With r2SCAN meta-GGA, we obtain for a (21-30) slab of La5Ge3C (space group P6_3/mcm) an electron work function of 2.90 eV.
Calculations on the (001) surface of NbMoAs2S4 (space group P21/m) with r2SCAN meta-GGA yield an electron work function of 6.21 eV.